* lone Ni adatom on 3% biaxially compressed Ti(0001): DFT (PBEsol) (remark: the same calculation in r2SCAN+rVV10 missed its lab check on metal adatoms; probably depends on the cell's size; the program warned about an electronic state; the clean slab's structure differs between functionals) adsorption energy relative to the free atom (negative = bound) -5.683 eV
* one germanium atom incorporated on the titanium sublattice of TiSi at 0.4 Å below the Si/Ti-terminated (210) face, a > c > b: RPBE on rescaled rev-vdW-DF2 geometries (remark: the same calculation in rev-vdW-DF2 missed its lab check on pure metals) reaction energy ΔE for host + Ge(s) → Ge-substituted host + Ti(s) 2.00 eV, E_seg (vs. equivalent site 5.1 Å deep, negative when this site is preferred) -1.98 eV
* SiH2Cl adsorbed on Si-terminated tetragonal WSi2(112) precovered with 18.5 W per nm², 1.24 nm² cell: rev-vdW-DF2 (remark: an adsorbed state may be short-lived; the layer is metastable) net Bader charge of the adsorbate -0.61 e, Δφ on adsorption 0.02 eV, harmonic ν_max of the adsorbate 2107 1/cm
* Pt(111) clean surface, reaction Ti(NMe2)4 → Ti(NMe2)3* + NMe2* (dissociative adsorption), 1.07 nm² slab cell: r2SCAN+rVV10 (remark: its electronic state is in doubt; other bonds change too) zero-point energy correction to the reaction energy from the separated reactants to the product -0.02 eV
* InAl3As4 (space group P-43m), Ge on Al's site, an ordered alloy: r2SCAN meta-GGA (remark: this charge state isn't settled) germanium Bader net charge at a total defect charge of +1 0.57 e, germanium Bader net charge at a total defect charge of -1 0.45 e
* a single Ir adatom on Ag(111) under 1.5% of biaxial compression: r2SCAN+rVV10 (remark: this method missed its lab check on metal adatoms; functionals disagree on its spin) adsorption energy relative to the free atom (negative = bound) -3.203 eV
* Si_2Ge≡Ge• dangling bond with added F, near the SiO2/relaxed Si0.5Ge0.5(001) interface, located in Si0.5Ge0.5, interface 2 at a distance of 0.6 Å: HISS (remark: one site in one model; the site was built around H, so may be tight; a lower structure may be missing; not checked against measurements) dissociation energy for release of a free F atom, defect charge q = 0 in both initial and final states 4.67 eV, F BE w.r.t. isolated atom (Fermi level at Si0.5Ge0.5 VB maximum, positive = bound) 4.67 eV, binding energy relative to an isolated F atom with the Fermi level at midgap of Si0.5Ge0.5 (positive = bound) 4.67 eV, F binding energy relative to the gas-phase atom (positive when bound, electron chemical potential at the Si0.5Ge0.5 CBM) 4.28 eV
* InGaZnO4 (amorphous, quench rate = 270 K/ps), O atom (bonded to 1 Ga and 2 Zn; to 1 Ga and 3 Zn without the defect; 2.84 Å from the defect) at interstitial H (charge +1; as a hydroxyl; nearest metals Zn at 2.3 Å, Zn at 2.6 Å, In at 2.7 Å, Ga at 2.7 Å and Zn at 2.7 Å): r2SCAN meta-GGA (remark: not checked against measurements; a learned potential made the glass; without the cell's charged background, about 0.2 eV higher per unit of positive charge; with the core hole its sign may differ) initial-state O 1s core-level shift (CLS) from the mean O binding energy in the defect-free film -0.78 eV, O 1s binding energy shift without final-state effects, relative to the same atom in the absence of the defect -0.10 eV
* Al(hfac)I adsorbed on Al/Cu-terminated θ-CuAl2(101), hfac: hexafluoroacetylacetonate: optB88-vdW//rev-vdW-DF2 (remark: the same calculation in rev-vdW-DF2 missed its lab check) E_form (ref. Al(s), HI(g), H2O(g), CH4(g), HF(g), H2(g)) 4.56 eV
* monoclinic ZrO2 (space group P2_1/c, no. 14), As_O defect, O sublattice position coordinated by 3 Zr atoms, mean separation 2.09 Å, total spin magnetization 1 μB (charge state +6), 0 μB (charge state +5), metastable state of the +6 defect: HISS (remark: it has rearranged away from the named sites; one charge is never the lowest (negative U); an unsure charge correction; such values missed their lab check) FWHM at 0 K of the luminescence from electron capture by a centre of charge +6 0.65 eV
* gas-phase dissociative ionization e⁻ + GaCl3(NHMe2) → GaCl2(NHMe2)⁺ + Cl + 2 e⁻: CCSD(T)//ωB97X-D3(BJ) (remark: not checked against measurements) Eth (thermochemical, 0 K) 10.93 eV
* 4H-SiC, (F_i + Mg_Si) complex, Si(h) site, total magnetization 1 μ_B (q = -2) and 0 μ_B (q = -3): HSE06 hybrid DFT (remark: one charge is never the lowest (negative U); the pair isn't bound at some charges; such energies were too low in their lab check) Eem for electron capture at q = -2 (vertical, if radiative) 0.29 eV, vertical absorption energy for exciting an electron from the defect at charge -3 to the conduction band 1.61 eV, vertical emission energy for radiative hole capture at charge state -3 1.53 eV, vertical photoionisation energy for hole release from charge state -2 2.85 eV
* PtCoO2 (space group R-3m, no. 166), delafossite-type structure, tensile loading along [10-10], lateral and shear stresses relaxed to zero: r2SCAN meta-GGA relative change in volume ΔV/V0 under 15% tensile strain 9.1 %, relative change in volume ΔV/V0 under 17.5% tensile strain 10.8 %, relative change in volume ΔV/V0 under 20% tensile strain 12.6 %, relative change in volume ΔV/V0 under 22.5% tensile strain 14.4 %, relative change in volume ΔV/V0 under 25% tensile strain 16.3 %
* monoclinic Ga2O3, (Hf_Ga + Fe_Ga) complex, lowest-energy structure taken separately for each charge: DD-r2SCAN (remark: not checked against measurements) Ω_rel at q = 0 12.7 Å^3
* Mo (space group Im-3m, no. 229), C-F pair, with C interstitial and F substituting off-center for Mo,, supercell of 108 sites, d(C–F) = 3.02 Å, 2 host neighbors in common, CN(C–Mo) = 6, CN(F–Mo) = 5: r2SCAN meta-GGA F off-site displacement 1.10 Å
* ZrSiO4 (space group I41/amd), interstitial P: HSE06 hybrid DFT (remark: a lower state may be missing; the guest may have taken a host atom's site; an unsure finite-size correction; the host's gap may be too narrow; this method missed its lab check) (3+/5+) thermodynamic transition level above the valence band edge 2.89 eV, (3+/5+) thermodynamic transition level below the conduction band edge 3.57 eV
* cubic yttrium(III) oxide (space group Ia-3), yttrium-site manganese, on the Y site with 6 O neighbours at a mean 2.28 Å, net spin 3 μB at charge +1 and 4 μB at charge 0: HSE06 hybrid DFT (remark: the host also self-traps holes; such energies were too low in their lab check) vertical emission energy for radiative hole capture at charge state 0 0.44 eV, vertical photoionisation energy for hole release from charge state +1 3.58 eV
* initially bare Si(111), with adatoms and rest atoms (2×2), after adsorbing 10.4 I per nm², removal of one surface atom as SiI4(g), 1.53 nm² cell: RPBE//r2SCAN+rVV10 (remark: not checked against measurements; a rebuilt layer, which a real surface needn't reach; an upper bound) energy of removal at the most favourable site found, using surface ligands where any are needed -0.78 eV
* (001)-oriented polar orthorhombic HfO2 (space group Pca2_1) between short-circuited (110)-oriented tungsten electrodes, 8 cation planes thick, bcc W strained to fit the film, abrupt single-domain model, polarization counted from cubic fluorite, with 1/2 O added for each outermost cation at its top interface, at the bottom electrode: PBEsol with a finer k-mesh on r2SCAN+rVV10 geometries (remark: the same calculation in r2SCAN+rVV10 missed its lab check; includes any change in the interface's bonding) electron barrier change ΔΦn upon polarization switching (away from the electrode minus toward it) -0.47 eV
* gaseous Sn(N(CH3)2)3Cl: ωB97X-D3(BJ) molecular dipole moment 1.66 D
* a 4-atom Mn cluster on Ru(0001), with a quarter layer of O in hcp hollows (2×2): r2SCAN+rVV10 (remark: the slab's magnetism may be an artefact; this method missed its lab check; reactions weren't searched for, so a lower one may exist) energy of the configuration with broken surface bonds relative to the lowest-energy intact one -2.18 eV
* zinc-blende GaAs, Ir_Ga defect, with 1 × 10²⁰ cm⁻³ of charge-neutral defects: PBEsol (partly with r2SCAN force constants) + T-matrix and Boltzmann transport (remark: the same calculation in r2SCAN missed its lab check; rough, as its electronic state depends on the k-points; the force constants are rough; sensitive to a small gap between the defect's levels) relative decrease in lattice thermal conductivity κL at room temperature 62 %, Δ(1/κ) at room temperature 46 m K/kW
* SiF4 on Ge(100)-(2×1) bearing an OH–H pair on every dimer in the same-side (non-alternating) arrangement along the row, non-dissociative adsorption, θ = 0.78 nm⁻²: r2SCAN+rVV10 net Bader charge of the adsorbate -0.08 e, ΔE_vac on adsorption 0.60 eV
* aqueous HF cleavage of the B-N bond of the B(NH2)2-NHB(NH2)2 cluster, a model of boron nitride, 3 additional explicit H₂O, etchant at 1 mol L⁻¹, associative reaction path: ωB97M-V/C-PCM//B3LYP-D4 (remark: this method missed its lab check) Gibbs free energy change from the separated reactants to the product complex at 25 °C -42.1 kJ mol⁻¹